Pd2AuGa2 (space group P4/mbm) by r2SCAN+SOC -> calculated energy gap 0.00 eV
Hf2Zr3SSe9 (space group Cm) by r2SCAN+D3(BJ) -> calculated energy gap 0.66 eV
Ti$_3$MoC$_3$ (space group Cmcm, no. 63), (001) surface, 8.6 Å film by r2SCAN meta-GGA -> calculated energy gap 0.00 eV
TlSbTeO$_6$ (space group P312, no. 149) by HISS -> calculated energy gap 3.48 eV
Hf$_6$Zn$_4$InPb (space group I4/mmm, no. 139) by optB88-vdW -> calculated energy gap 0.00 eV
NbW2 (space group Cmmm), (010) surface, 13.5 Å film by HISS -> calculated energy gap 0.00 eV
Sc$_6$Zr$_3$S$_2$O (space group C2/m, no. 12) by r2SCAN+D3(BJ) -> calculated energy gap 0.00 eV
YZr$_2$Ga (space group Cmcm, no. 63), (110) surface, 12.5 Å film by HSE06 hybrid DFT -> calculated energy gap 0.00 eV